{"formula": "3C-silicon carbide", "case": "Mg interstitial defect (Mg_i), best-case growth conditions for incorporation, μ_Mg = -0.01 eV with the elemental standard state as zero", "xc": "r2SCAN with HSE06 band edges", "remark": "a lower state may be missing; not checked against measurements", "defect formation energy of the +2 charge state for E_F at the valence band edge [eV]": 2.33, "formation energy for E_F in the middle of the band gap [eV]": 4.56}
{"formula": "sinoite (disilicon dinitride oxide)", "case": "Gd incorporated on the Si sublattice (GdSi), best-case growth conditions for incorporation, μ_Gd = -3.93 eV and μ_Si = -1.6 eV with the elemental standard states as zero", "xc": "r2SCAN with HSE06 band edges + a polaron self-interaction correction", "remark": "not converged with the cell's size; the guest's 4f shell is frozen; not checked against measurements", "defect formation energy of the 0 charge state for E_F at the valence band edge [eV]": 5.69}
{"formula": "α-TeO2", "sg": "P41212", "case": "Y on Te's site, in the growth that favours it most, with chemical potentials relative to the elements of -9 eV for Y and -0.97 eV for Te", "xc": "r2SCAN with HSE06 band edges", "remark": "not converged with the cell's size; not checked against measurements", "defect formation energy of the +2 charge state for E_F at the valence band edge [eV]": 0.25, "defect formation energy of the -1 charge state for E_F at the valence band edge [eV]": 3.05, "formation energy for E_F in the middle of the band gap [eV]": 0.96}
{"formula": "α-GeTe", "sg": "R3m", "case": "Pb on Ge's site, in the growth that favours it most, with chemical potentials relative to the elements of -0.89 eV for Pb and 0 eV for Ge", "xc": "r2SCAN+rVV10 with HSE06 band edges", "remark": "the defect may not keep this charge in a larger cell; not checked against measurements", "defect formation energy of the -2 charge state for E_F at the valence band edge [eV]": 2.23}
{"formula": "zinc-blende ZnSe", "case": "Co incorporated on the Zn sublattice (CoZn), best-case growth conditions for incorporation, μ_Co = 0 eV and μ_Zn = -1.05 eV with the elemental standard states as zero", "xc": "r2SCAN with HSE06 band edges", "remark": "not checked against measurements", "defect formation energy of the 0 charge state for E_F at the valence band edge [eV]": 0.04, "defect formation energy of the -1 charge state for E_F at the valence band edge [eV]": 2.26, "formation energy for E_F in the middle of the band gap [eV]": 0.04}
{"formula": "polar orthorhombic zirconia", "case": "N interstitial defect (N_i), best-case growth conditions for incorporation, μ_N = -1.03 eV with the elemental standard state as zero", "xc": "r2SCAN with HSE06 band edges", "remark": "a lower state may be missing; not checked against measurements", "defect formation energy of the +3 charge state for E_F at the valence band edge [eV]": 0.55, "defect formation energy of the +2 charge state for E_F at the valence band edge [eV]": 1.99, "defect formation energy of the +1 charge state for E_F at the valence band edge [eV]": 3.41, "defect formation energy of the 0 charge state for E_F at the valence band edge [eV]": 5.49, "defect formation energy of the -1 charge state for E_F at the valence band edge [eV]": 8.22, "defect formation energy of the -2 charge state for E_F at the valence band edge [eV]": 12.20}
{"formula": "cubic gallium arsenide", "case": "Ta interstitial defect (Ta_i), best-case growth conditions for incorporation, μ_Ta = -0.51 eV with the elemental standard state as zero", "xc": "r2SCAN with HSE06 band edges", "remark": "a lower state may be missing; not checked against measurements", "defect formation energy of the +2 charge state for E_F at the valence band edge [eV]": 3.04, "defect formation energy of the +1 charge state for E_F at the valence band edge [eV]": 3.85, "defect formation energy of the 0 charge state for E_F at the valence band edge [eV]": 5.05, "defect formation energy of the -1 charge state for E_F at the valence band edge [eV]": 6.73, "formation energy for E_F in the middle of the band gap [eV]": 4.39}
{"formula": "rutile tin dioxide", "sg": "P42/mnm, #136", "case": "C interstitial defect (C_i), best-case growth conditions for incorporation, μ_C = 0 eV with the elemental standard state as zero", "xc": "r2SCAN with HSE06 band edges", "remark": "a lower state may be missing; not checked against measurements", "defect formation energy of the +2 charge state for E_F at the valence band edge [eV]": -0.26}
{"formula": "trigonal tellurium", "sg": "P3121, #152", "case": "Ti interstitial defect (Ti_i), best-case growth conditions for incorporation, μ_Ti = -2.5 eV with the elemental standard state as zero", "xc": "r2SCAN+rVV10 with HSE06 band edges", "remark": "an unsure finite-size correction; a lower state may be missing; the defect may not keep this charge in a larger cell; not checked against measurements", "defect formation energy of the +4 charge state for E_F at the valence band edge [eV]": 1.59}
{"formula": "orthorhombic ordered Hf0.5Zr0.5O2", "sg": "Cmmm, #65", "case": "Cr interstitial defect (Cr_i), best-case growth conditions for incorporation, μ_Cr = 0 eV with the elemental standard state as zero", "xc": "r2SCAN with HSE06 band edges", "remark": "a lower state may be missing; an unsure finite-size correction; not checked against measurements", "defect formation energy of the +5 charge state for E_F at the valence band edge [eV]": -9.99, "defect formation energy of the +4 charge state for E_F at the valence band edge [eV]": -9.64}
{"formula": "trigonal lithium niobate", "case": "Sb incorporated on the Li sublattice (SbLi), best-case growth conditions for incorporation, μ_Sb = 0 eV and μ_Li = -2.59 eV with the elemental standard states as zero", "xc": "r2SCAN with HSE06 band edges", "remark": "not checked against measurements", "defect formation energy of the +3 charge state for E_F at the valence band edge [eV]": -7.99, "defect formation energy of the +2 charge state for E_F at the valence band edge [eV]": -5.01}
{"formula": "cubic aluminum antimonide", "case": "C incorporated on the Sb sublattice (CSb), best-case growth conditions for incorporation, μ_C = 0 eV and μ_Sb = -0.09 eV with the elemental standard states as zero", "xc": "r2SCAN+rVV10 with HSE06 band edges", "remark": "not checked against measurements", "defect formation energy of the -1 charge state for E_F at the valence band edge [eV]": 2.45, "formation energy for E_F in the middle of the band gap [eV]": 1.57}
{"formula": "2H-tungsten diselenide", "case": "K incorporated on the W sublattice (KW), best-case growth conditions for incorporation, μ_K = -2.35 eV and μ_W = -1.76 eV with the elemental standard states as zero", "xc": "r2SCAN+rVV10 with HSE06 band edges", "remark": "the defect may not keep this charge in a larger cell; an unsure finite-size correction; not checked against measurements", "defect formation energy of the -4 charge state for E_F at the valence band edge [eV]": 10.91}
{"formula": "alpha-antimony telluride", "case": "W incorporated on the Sb sublattice (WSb), best-case growth conditions for incorporation, μ_W = 0 eV and μ_Sb = -0.08 eV with the elemental standard states as zero", "xc": "r2SCAN+rVV10 with HSE06 band edges", "remark": "an unsure finite-size correction; not checked against measurements", "defect formation energy of the +3 charge state for E_F at the valence band edge [eV]": 1.51, "defect formation energy of the +2 charge state for E_F at the valence band edge [eV]": 1.46, "defect formation energy of the +1 charge state for E_F at the valence band edge [eV]": 1.40, "defect formation energy of the 0 charge state for E_F at the valence band edge [eV]": 1.39, "formation energy for E_F in the middle of the band gap [eV]": 1.39}
{"formula": "monoclinic YAl3N4", "sg": "Cm, #8", "case": "Cu incorporated on the Y sublattice (CuY), atomically ordered alloy, each species in equilibrium with its pure elemental phase", "xc": "HSE", "remark": "not converged with the cell's size; a hybrid suits this metal reservoir poorly; not checked against measurements", "defect formation energy of the +4 charge state for E_F at the valence band edge [eV]": 1.34}
{"formula": "wurtzite beryllium oxide", "case": "Ge incorporated on the Be sublattice (GeBe), best-case growth conditions for incorporation, μ_Ge = 0 eV and μ_Be = -3.18 eV with the elemental standard states as zero", "xc": "r2SCAN with HSE06 band edges", "remark": "not converged with the cell's size; an unsure finite-size correction; not checked against measurements", "defect formation energy of the -4 charge state for E_F at the valence band edge [eV]": 37.60}